DFT results

* RbKGaF5 (Pmmm): AM05 (remark: doubtful: it includes the strain energy of another functional's geometry) E$_{f}$ -2.72 eV per atom
* Pb$_{4}$SSeSn$_{2}$Te$_{4}$ (#5): optPBE-vdW E$_{f}$ -0.44 eV per atom
* NiP$_{4}$Rh$_{3}$Ru$_{4}$ (#215): SevenNet-0 (machine-learned potential) E$_{f}$ -0.53 eV per atom
* AlO$_{6}$ScW (#163): r²SCAN E$_{f}$ -2.89 eV per atom
* C$_{4}$Si$_{3}$Ti (#38): PET-OMAD-S (machine-learned potential) E$_{f}$ -0.12 eV per atom
* Hg$_{2}$MgSTe$_{2}$ (#8): PET-MAD-S 1.6 (machine-learned potential) E$_{f}$ -0.53 eV per atom
* HNbTe$_{2}$ (#160): HSE06+D3(BJ) E$_{f}$ -0.61 eV per atom
* Sn$_{3}$Te (#123): r²SCAN E$_{f}$ -0.03 eV per atom
* AgGaSe$_{2}$ (#115): HSE06 E$_{f}$ -0.55 eV per atom [experiment: AgGaSe2 (I-42d): formation enthalpy -239.4 kJ/mol, or -0.6203 eV/atom (298 K, EMF)]
* TaZr$_{3}$ (#25): LDA (remark: doubtful: it includes the strain energy of another functional's geometry) E$_{f}$ 0.14 eV per atom
* defect stannite In$_{2}$Se$_{4}$Zn: N12 E$_{f}$ -0.53 eV per atom
* Sc$_{2}$TiZn$_{3}$ (#65): PBEsol E$_{f}$ -0.29 eV per atom